{"compound": "pristine amorphous InGaZnO4 surface", "system": "recoil ejection of Zn from the surface, outward normal impulse on the zinc atom, bound to the surface via 3 oxygen neighbors and recessed 1.55 Å from the highest atom, recoil energy 11.84 eV, one trajectory in a 1.16 nm² cell at 0 K", "method": "r²SCAN molecular dynamics", "remark": "a learned potential made the glass", "E⊥(Zn) at t = 8.98 fs [eV]": 11.17, "E⊥(Zn) at t = 18.62 fs [eV]": 9.67, "E⊥(Zn) at t = 27.28 fs [eV]": 8.03, "E⊥(Zn) at t = 38.97 fs [eV]": 5.91, "E⊥(Zn) at t = 52.67 fs [eV]": 4.30, "E⊥(Zn) at t = 68.83 fs [eV]": 3.01}